First-principles data

monoclinic SnCN₂H₅I₂Br [Pm, no. 6] by DFT-LDA => mean separation ⟨d⟩ between iodine and its 5 closest neighbors 2.982 Å, mean separation ⟨d⟩ between bromine and its 5 closest neighbors 2.983 Å
Ag10P2S8ICl3 [Cm] by DFT (PBEsol) => mean separation ⟨d⟩ between iodine and its 5 closest neighbors 2.908 Å, mean separation ⟨d⟩ between chlorine and its 5 closest neighbors 2.781 Å